DFT results

Task: estimate the PBEsol+D3(BJ) result for the (110) surface of MgSiO3 post-perovskite (space group Cmcm) (10.3 Å film).
Answer: electron affinity (EA) 2.54 eV

Task: estimate the LDA result for the (110) surface of NaGaO2 (space group I-42d) (3.7 Å film).
Answer: electron affinity (EA) 2.44 eV

Q: What does r2SCAN give for the (10-10) surface plane of AcOH (space group R-3m) (slab thickness = 3.6 Å)?
A: The electron affinity (EA) is 1.77 eV.

Task: estimate the PBEsol result for the (010) surface of Ga4P3Sb (space group Cm) (4.0 Å film).
Answer: electron affinity (EA) 3.76 eV